First-principles data

crystal, space group, method, remark, formation energy from the elements [eV atom⁻¹]
YGa4ScN6, P3m1, DFT-LDA, doubtful: it includes the strain energy of another functional's geometry, -1.08
NiVP2, P63/mmc, r2SCAN meta-GGA, -, -0.68
intermetallic KSrPdAg, Amm2, SevenNet-l3i5 (machine-learned potential), -, -0.22
intermetallic WCu3Al4, Cmmm, vdW-DF3-opt1, doubtful: it includes the strain energy of another functional's geometry, -0.14
intermetallic Rh3CoGa2, P-3m1, GGA-PBEsol, -, -0.43
Sc3AgAl3Ge2 (scandium silver aluminum germanide), P-62m, r2SCAN meta-GGA, -, -0.62
CaPdZnGe (calcium palladium zinc germanide), R3m, SCAN+rVV10, doubtful: it includes the strain energy of another functional's geometry, -0.59
Zn3SSeTe, Imm2, GGA-PBEsol, -, -0.59
FrBiF6 (francium bismuth fluoride), R-3, GGA-PBEsol, -, -2.22
AlGa3N3As, Cm, PET-OMAD-S (machine-learned potential), -, -0.50
TaScSrBaO6, Cm, DFT-LDA, doubtful: it includes the strain energy of another functional's geometry, -3.61
intermetallic MnCo2Pb3, Cmmm, r²SCAN+rVV10, -, 0.20